Calculated properties

HSE06 hybrid DFT gives Na2LiAu3C6 (R32, #155) (remark: doubtful: it includes the strain energy of another functional's geometry) a mixing energy relative to LiAuC2 and NaAuC2 in the P-6m2 structure of 3.745 meV atom⁻¹.
sX-LDA predicts that NaLi2Au3C6 (R32, #155) (remark: doubtful: it includes the strain energy of another functional's geometry) has a mixing energy relative to LiAuC2 and NaAuC2 in the P-6m2 structure of 4.089 meV atom⁻¹.